First-principles data

1. orthorhombic antipolar Hf0.5Zr0.5O2 (space group No. 61, Pbca) containing boron on 12.5% of its cation sites and charge-balancing oxygen vacancies on 3.12% of its O sites, stress-free, one quasi-random Hf14Zr14B4O62 cell: r²SCAN+rVV10 mean net Bader charge of B 2.42 e, mean net Bader charge of Hf 2.73 e, mean net Bader charge of Zr 2.69 e, mean net Bader charge of O -1.38 e
2. monoclinic ZrO2, space group P21/c, doped with boron (6.25% of cation sites) and containing 1.56% compensating oxygen vacancies, stress-free, one quasi-random Zr30B2O63 cell: r²SCAN+rVV10 mean net Bader charge of B 2.42 e, mean net Bader charge of Zr 2.68 e, mean net Bader charge of O -1.35 e
3. amorphous Ru72B28, without spin: r²SCAN (remark: a learned potential made the glass) mean B Bader charge -0.12 e, mean Ru Bader charge 0.05 e
4. tetragonal (P42/nmc) Hf0.5Zr0.5O2 with B on 6.25% of the cation sites and compensating vacancies on 1.56% of the O sites, stress-free, one quasi-random Hf15Zr15B2O63 cell: r²SCAN+rVV10 (remark: the tetragonal cell is distorted, and is tetragonal only on average) mean net Bader charge of B 2.43 e, mean net Bader charge of Hf 2.73 e, mean net Bader charge of Zr 2.70 e, mean net Bader charge of O -1.37 e
5. t-ZrO2:B (P42/nmc) with 12.5% B on the cation sublattice and 3.12% charge-compensating V_O on the O sublattice, stress-free, one quasi-random Zr28B4O62 cell: r²SCAN+rVV10 (remark: the tetragonal cell is distorted, and is tetragonal only on average) mean net Bader charge of B 2.42 e, mean net Bader charge of Zr 2.68 e, mean net Bader charge of O -1.37 e